Calculated properties

- diamond cubic tin, at 2 GPa: r²SCAN theoretical bandgap 0.00 eV; vs experiment: Sn (α (gray tin), Fd-3m) at ambient pressure: band gap 0.0 eV (zero-gap)
- LiSnBr$_3$ (space group P2$_1$/m, No. 11), under +2.25% shear between [100] and [010]: HSE12s theoretical bandgap 3.26 eV
- TiNi$_3$Zn$_2$ (space group P4/mmm, No. 123): PBEsol theoretical bandgap 0.00 eV
- MoSnO$_4$ (space group P2$_1$3, No. 198), -1.5% (001) biaxial strain: DD-RSH-CAM theoretical bandgap 4.69 eV